DFT results

[DFT (r2SCAN)] amorphous indium-gallium oxide (1:2 In:Ga), O atom (bonded to 2 In and 1 Ga; 3.37 Å from the defect) at interstitial H (charge -1; as a hydroxyl; nearest metals Ga at 2.4 Å, Ga at 2.5 Å, Ga at 2.6 Å, Ga at 2.6 Å and In at 2.8 Å) (remark: such values missed their lab check; a learned potential made the glass; metals trap two of the electrons, and in HSE06 such forms are almost never as stable as charge +1; includes a lasting rearrangement of the glass): quadrupole coupling C_Q of ¹⁷O = 3.79 MHz, field-gradient asymmetry η = 0.32
[DFT (r2SCAN)] amorphous In-Ga-Zn oxide (In:Ga:Zn = 1:4:1), O atom (bonded to 2 Ga and 1 Zn at 1.84 to 2.03 Å), defect-free, quenched sample 8 (remark: such values missed their lab check; a learned potential made the glass): quadrupole coupling C_Q of ¹⁷O = 3.74 MHz, field-gradient asymmetry η = 0.49
[DFT (r2SCAN)] amorphous gallium-zinc oxide (2:1 Ga:Zn), O atom (bonded to 2 Ga and 2 Zn; 3.84 Å from the defect) at interstitial H (charge -1; as H on metal; nearest metals Ga at 1.6 Å, Zn at 2.5 Å, Zn at 3.0 Å, Zn at 3.1 Å and Zn at 3.2 Å) (remark: such values missed their lab check; a learned potential made the glass; usually not the lowest form at this charge): quadrupole coupling C_Q of ¹⁷O = 4.13 MHz, field-gradient asymmetry η = 0.33